DFT results

| Compound | Space group | System | Method | Work function [eV] | expt. |
|---|---|---|---|---|---|
| Zr<sub>2</sub>N | #136 | (111) face | DFT-r2SCAN | 3.9 | - |
| β-manganese monoboride | - | (210) face | DFT-r2SCAN | 4.9 | - |
| CuHf<sub>2</sub>Ge<sub>4</sub> | #63 | (151) face | DFT-r2SCAN | 4.4 | - |
| GeVO<sub>2</sub> | #166 | (0001) face | DFT-r2SCAN | 4.3 | - |
| B1 indium monoarsenide | - | (311) face | DFT-r2SCAN | 4.8 | InAs (F-43m): work function = 5.07 eV |
| Pd3B | C2/m | (131) surface | DFT-r2SCAN | 4.9 | - |
| Pd<sub>4</sub>SrAs<sub>2</sub> | #136 | (100) face | DFT-r2SCAN | 3.0 | - |
| Zn<sub>3</sub>MgSc<sub>2</sub> | #123 | (001) face | DFT-r2SCAN | 3.4 | - |
| Pb6Te5 | C2/m | (131) surface | r2SCAN+rVV10 | 3.9 | - |
| Ta3Ni7 | C2/m | (102) surface, no spin | r2SCAN+rVV10 | 4.7 | - |
| NiTmSi<sub>2</sub> | #63 | (001) face, non-spin-polarized | DFT-r2SCAN | 4.2 | - |
| Cs3O | P63/mcm | (10-10) surface | r2SCAN+rVV10 | 1.9 | - |
| LaPtSi2 | Cmcm | (111) surface | DFT-r2SCAN | 4.0 | - |
| La<sub>3</sub>Ge<sub>2</sub>Cl | #71 | (010) face | DFT-r2SCAN | 3.2 | - |
| ReCr<sub>8</sub> | #139 | (211) face | DFT-r2SCAN | 4.2 | - |
| In5Bi2Te | I4/mcm | (110) surface | r2SCAN+rVV10 | 4.0 | - |
| Nb<sub>3</sub>Zr | #71 | (112) face | DFT-r2SCAN | 4.3 | - |
| Sn<sub>7</sub>Ni<sub>2</sub>Ca<sub>3</sub> | #65 | (151) face, non-spin-polarized | r2SCAN+rVV10 | 4.0 | - |
| ZnHf<sub>3</sub>O | #63 | (150) face | DFT-r2SCAN | 3.7 | - |
| Bi<sub>2</sub>CoY<sub>6</sub> | #189 | (10-10) face, non-spin-polarized | DFT-r2SCAN | 3.1 | - |
| MgSc<sub>3</sub>C<sub>4</sub> | #71 | (110) face | DFT-r2SCAN | 3.3 | - |
| Sc<sub>3</sub>SeS<sub>2</sub> | #194 | (10-10) face | DFT-PBEsol | 3.2 | - |
| La<sub>4</sub>Te<sub>2</sub>I<sub>3</sub> | #164 | (0001) face | r2SCAN+rVV10 | 3.7 | - |
| Ta<sub>3</sub>P | #86 | (210) face | DFT-r2SCAN | 3.6 | - |
| HfZr2 | P6/mmm | (10-11) surface | DFT-r2SCAN | 3.9 | - |
| Pb<sub>2</sub>Mg<sub>3</sub>Li | #72 | (010) face | DFT-r2SCAN | 3.9 | - |
| HgRh<sub>4</sub>Y<sub>3</sub> | #166 | (11-23) face | DFT-PBEsol | 3.6 | - |
| Al<sub>3</sub>MnTa<sub>2</sub> | #194 | (10-10) face | DFT-r2SCAN | 4.2 | - |
| CuSb | P63/mmc | (10-10) surface | r2SCAN+rVV10 | 4.5 | - |
| YPtIn4 | Cmcm | (100) surface | DFT-r2SCAN | 4.2 | - |
| HoCoSi2 | Cmcm | (001) surface, no spin | DFT-r2SCAN | 4.2 | - |
| MnFe2Sn3 | Cmmm | (221) surface | DFT-r2SCAN | 4.2 | - |